{"compound": "CrTa₃", "space_group": "P4/mmm, no. 123", "method": "rSCAN", "remark": "doubtful: a missing or small moment may come from starting with too little spin, or none", "volume [Å³/atom]": 16}
{"compound": "Ba2NF", "space_group": "R-3m", "method": "GW (G₀W₀@PBE)", "theoretical smallest direct gap [eV]": 1.879}
{"compound": "SnCu₅", "space_group": "P2/m, no. 10", "method": "TASK", "density of states within about 0.4 eV of the Fermi level [states/eV per atom]": 0.249}
{"compound": "Al₂NP", "space_group": "Pmn2₁, no. 31", "system": "+1% biaxial strain in the (001) plane", "method": "GGA-PBEsol", "energy relative to the unstrained cell [meV/atom]": 2.477, "mean in-plane stress, positive in tension [GPa]": 2.753}
{"compound": "InAlGa2As4", "space_group": "Cm", "method": "HISS", "theoretical band gap [eV]": 1.6}
{"compound": "BiSr₄Te₂Br", "space_group": "I4/mmm, no. 139", "method": "GAM", "hole mass (harmonic mean over directions) [m_e]": 0.435, "shear modulus (Hill average) [GPa]": 16.03, "Young's modulus (Hill average) [GPa]": 39.61, "elastic constant C11 [GPa]": 59.01, "elastic constant C12 [GPa]": 11.06}
{"compound": "MgPtP", "space_group": "P-6m2", "method": "SevenNet-l3i5 (machine-learned potential)", "volume [Å³/atom]": 18}
{"compound": "TiHgCu₂SSe₃", "space_group": "Cm, no. 8", "method": "GGA-PBEsol", "lowest optical phonon at the zone centre (negative if imaginary) [cm⁻¹]": 33.45}
{"compound": "Ga₂Zn₄ZrSc", "space_group": "P6̄m2, no. 187", "method": "r²SCAN", "density [g/cm³]": 6.686, "mean distance to the nearest neighbour [Å]": 2.617, "lattice constant a [Å]": 4.222, "lattice constant c [Å]": 8.643, "mean distance from the Zn site to its 11 nearest neighbours [Å]": 2.772}
{"compound": "bismuth monotelluride", "space_group": "Fm3̄m, no. 225", "method": "GGA-PBEsol", "density of states within about 0.2 eV of the Fermi level [states/eV per atom]": 0.790, "mean Fermi velocity [10⁵ m/s]": 11.96}
{"compound": "InLa₂MgN", "space_group": "P4/mmm, no. 123", "method": "r²SCAN", "remark": "doubtful", "phonon-limited resistivity at 300 K [μΩ cm]": 57}
{"compound": "Hf2GaBi3", "space_group": "P-4m2", "method": "HSE", "lowest optical phonon at the zone centre (negative if imaginary) [cm⁻¹]": 58.55}
{"compound": "PbZn₂SeS₃", "space_group": "Cm, no. 8", "method": "PBE0", "volume [Å³/atom]": 24}
{"compound": "wurtzite zinc selenide", "system": "at 2 GPa", "measured": "ZnSe (wurtzite, P63mc) at ambient pressure: band gap = 2.8 eV (0 K, direct)", "method": "GGA-PBEsol", "theoretical band gap [eV]": 1.4}
{"compound": "SnHgAg₂Se₃S", "space_group": "Cm, no. 8", "method": "PBEsol+D3", "remark": "doubtful: it includes the strain energy of another functional's geometry", "energy of mixing from Ag2HgSnS4 and Ag2HgSnSe4 in the I-42m structure [meV/atom]": -0.057}
{"compound": "NaH₂N", "space_group": "P4̄2₁m, no. 113", "system": "-0.5% biaxial strain in the (001) plane", "method": "DD-RSH-CAM", "theoretical band gap [eV]": 6.1}
{"compound": "Pb₂CdMgP₄", "space_group": "I4̄, no. 82", "method": "HISS", "theoretical band gap [eV]": 0.9}
{"compound": "AuTa₄", "space_group": "Fmmm, no. 69", "system": "-3% biaxial strain in the (010) plane, other dimensions held", "method": "PET-OMAD-S (machine-learned potential)", "energy relative to the unstrained cell [meV/atom]": 43.93, "mean in-plane stress, positive in tension [GPa]": -14.53}
{"compound": "Sn₄Ag₃", "space_group": "R3̄m, no. 166", "method": "HSE", "volume [Å³/atom]": 24}
{"compound": "Al₃Rh₂Nb", "space_group": "P4/mmm, no. 123", "method": "r²SCAN", "formation energy [eV/atom]": -0.9}
{"compound": "Hg₇Se₃Te₄", "space_group": "R3m, no. 160", "method": "HSE", "formation energy [eV/atom]": -0.3}
{"compound": "MgCs₂GeTe₄", "space_group": "I4̄2m, no. 121", "method": "HISS", "theoretical smallest direct gap [eV]": 2.325, "hole mass (harmonic mean over directions) [m_e]": 0.553}
{"compound": "SrLuZn2Ga2", "space_group": "P-3m1", "method": "HISS", "theoretical band gap [eV]": 0.0}
{"compound": "wurtzite silicon carbide", "system": "-1.6% uniaxial strain along [1-100]", "measured": "unstrained SiC (3C, F-43m): smallest direct gap = 6.0 eV (298 K)", "method": "GGA-PBEsol", "theoretical smallest direct gap [eV]": 3.855}